DFT results

compound, symmetry, theory, remark, lowest plasmon energy for the most conductive or the average polarisation [eV]
Hf3Si2, P4/mbm, "r²SCAN, for the best-conducting or the mean polarisation", above a zero of ε1 at 1.18 eV that is too damped to count, 18.75